LiCe₂In₃ (space group P6₃/mmc, No. 194) by r²SCAN => states at the Fermi level 0.62 per eV per atom
Sr₂Al₃Si (space group R3̄m, No. 166) by r²SCAN => states at the Fermi level 0.42 per eV per atom
Ti₃W₃B₄ (space group Amm2, No. 38) by r²SCAN => states at the Fermi level 0.31 per eV per atom
MgPt2In3 (space group Pmc21) by r²SCAN => states at the Fermi level 0.25 per eV per atom